First-principles data

| Compound | System | Functional | Remark | Result |
|---|---|---|---|---|
| substitutional N on an O site near the amorphous SiO2/amorphous InGaZnO4 interface | 3.0 Å into the amorphous InGaZnO4 from interface 1 | hybrid DFT (HSE06) | one site in one model; shallow levels aren't counted; includes a wider rearrangement of the stack; a more oxidized form may be more stable | stable charge state at the VBM of amorphous InGaZnO4 5 e; stable charge q with the Fermi energy at the amorphous InGaZnO4 conduction-band edge -1 e |
| transition state of the gas-phase oxidative addition Rh(hfac)(CO)2 + CH4 → RhH(hfac)(CH3)(CO)2 | singlet path; hfac: hexafluoroacetylacetonate | ωB97X-D3(BJ) | - | imaginary-mode wavenumber (magnitude) 986 cm^-1; Hirshfeld charge of the first reactant fragment 0.01 e |
| SiMe2(NMe2)2 adsorbed on fluorinated bixbyite Y2O3(111), with 3.1 bridging F per nm² | coverage 0.52 per nm², intact | HSE06-D3//r²SCAN+rVV10 | not checked against measurements | ΔE_ads (negative means binding) -1.50 eV |
| reaction HBr* → Br* + H* on Al/Sc-terminated Al3Sc(111) precovered with 8.6 Br per nm² | 1.16 nm² cell | optB88-vdW//rev-vdW-DF2 | the same calculation in rev-vdW-DF2 missed its lab check on clean surfaces' barriers; the barrier may be too low, as DFT didn't follow the whole path | activation energy (E_a) relative to the adsorbed reactant state 0.73 eV; reverse barrier referenced to the products adsorbed separately 1.23 eV; E_TS − E(gas-phase reactant) 0.47 eV |